Calculated properties

3C-elemental silver, neutral Ag(i) center, 27-atom supercell, referenced to the pure elements by MACE-MPA-0 (machine-learned potential) -> defect formation energy 3.94 eV
triclinic Nb5TaC2N4 in P1, neutral V(Nb) center (site 5 of 5), 24-atom supercell, referenced to the pure elements by MACE-MPA-0 (machine-learned potential) -> defect formation energy 2.24 eV
PbSiGe2 in P1, neutral H interstitial, 32-atom cell, from the pure elements by GGA-PBE (remark: doubtful: it relaxed to a cell whose proportions differ from the given one's by over 8%) -> defect formation energy 0.94 eV
rhombohedral Zn5CdO6 in R3, neutral V(O) center (site 1 of 4), 24-atom supercell, referenced to the pure elements by SevenNet-l3i5 (machine-learned potential) -> defect formation energy 4.24 eV
cubic PbAu2 in Fd-3m, neutral V(Pb) center, Pb-rich case, periodic cell with 24 atoms by GGA-PBE (remark: doubtful: it includes the strain energy of another functional's geometry) -> defect formation energy 0.61 eV
TiNbO4 in Cmmm, neutral Ti vacancy, 24-atom cell, from the pure elements by LAK (remark: doubtful: it includes the strain energy of another functional's geometry) -> defect formation energy 5.16 eV
Ti5CN4 in C2/m, neutral N vacancy (site 1 of 2), 30-atom cell, from the pure elements by GGA-PBEsol -> defect formation energy 2.81 eV
monoclinic ordered Sn0.1Si0.4Ge0.5 in Cm, neutral V(Ge) center (site 5 of 5), 30-atom supercell, referenced to the pure elements by r²SCAN (remark: doubtful: it includes the strain energy of another functional's geometry) -> defect formation energy 2.66 eV
RbLaS2 in R-3m, neutral La vacancy, 28-atom cell, from the pure elements by GGA-PBEsol -> defect formation energy 10.25 eV
monoclinic ordered Ta0.375Nb0.625N in Pm, neutral V(N) center (site 2 of 4), 32-atom supercell, referenced to the pure elements by r²SCAN (remark: doubtful: it includes the strain energy of another functional's geometry) -> defect formation energy 3.09 eV
Bi2Sb2SeTe5, neutral V(Bi) center (next to 2 Se and 4 Te) in a sheet, 20-atom supercell, referenced to the pure elements by r²SCAN (remark: doubtful: it includes the strain energy of another functional's geometry) -> defect formation energy 2.55 eV
tetragonal Mg2AsH in P4/mmm, neutral H(i) center, 32-atom supercell, referenced to the pure elements by PET-OMat-S (machine-learned potential) -> defect formation energy 1.29 eV